DFT results

cubic HfN(100) on a rhombohedral NaTlO$_2$(10$\bar{1}$1) substrate
functional: r2SCAN+rVV10
shortest interatomic distance across the interface: 1.85 Å
interface dipole Δ: -1.58 eV

monoclinic CuAl(001) on a cubic perovskite RbGeI$_3$(110) substrate
functional: r2SCAN+rVV10
shortest interatomic distance across the interface: 2.36 Å
interface dipole Δ: -0.697 eV

Fm-3m Al(111) on R-3m LaCuO2(01-12)
functional: r2SCAN+rVV10
shortest interatomic distance across the interface: 1.79 Å
interface dipole Δ: 1.48 eV

rhombohedral Ni$_3$Se$_2$(10$\bar{1}$1) on an orthorhombic Ag$_3$PS$_4$(100) substrate
functional: r2SCAN+rVV10
shortest interatomic distance across the interface: 2.21 Å
interface dipole Δ: -0.649 eV

fcc Ni(100) on a tetragonal BiOF(001) substrate
functional: r2SCAN+rVV10
shortest interatomic distance across the interface: 2.03 Å
interface dipole Δ: 1.05 eV

hexagonal MoP(0001) on an antifluorite Na$_2$O(111) substrate, lattice match 2
functional: r2SCAN+rVV10
shortest interatomic distance across the interface: 2.84 Å
interface dipole Δ: 2.50 eV

face-centered cubic Pt(100) on a tetragonal MgSiAs$_2$(001) substrate
functional: r2SCAN+rVV10
shortest interatomic distance across the interface: 2.29 Å
interface dipole Δ: 0.662 eV

tetragonal CoPt(101) on an orthorhombic GeS(100) substrate
functional: r2SCAN+rVV10
shortest interatomic distance across the interface: 2.41 Å
interface dipole Δ: 0.923 eV

Cmcm NbB(010) on F-43m GaAs(110)
functional: r2SCAN+rVV10
shortest interatomic distance across the interface: 2.59 Å
interface dipole Δ: -0.445 eV

hexagonal Hf(0001) on an orthorhombic BiInO$_3$(100) substrate
functional: r2SCAN+rVV10
shortest interatomic distance across the interface: 1.97 Å
interface dipole Δ: -0.360 eV

hexagonal NbSi$_2$(10$\bar{1}$0) on an orthorhombic LaLuO$_3$(100) substrate
functional: r2SCAN+rVV10
shortest interatomic distance across the interface: 1.74 Å
interface dipole Δ: 1.08 eV

Cmcm TiSi2(010) on Pnma Cd2GeAs4(001)
functional: r2SCAN+rVV10
shortest interatomic distance across the interface: 2.67 Å
interface dipole Δ: -1.02 eV

R-3m Bi(01-15) on I4/mmm Ba2ZrS4(101)
functional: r2SCAN+rVV10
shortest interatomic distance across the interface: 2.62 Å
interface dipole Δ: 0.379 eV

B1 LuN(100) on an orthorhombic Sr$_3$GeO(010) substrate
functional: r2SCAN+rVV10
shortest interatomic distance across the interface: 2.13 Å
interface dipole Δ: 0.261 eV

face-centered cubic Pd(110) on an orthorhombic MgB$_7$(010) substrate, lattice match 3
functional: r2SCAN+rVV10
shortest interatomic distance across the interface: 2.09 Å
interface dipole Δ: 0.989 eV

Pm-3m YMg(110) on Fd-3m La2Hf2O7(110)
functional: r2SCAN+rVV10
shortest interatomic distance across the interface: 2.17 Å
interface dipole Δ: 1.67 eV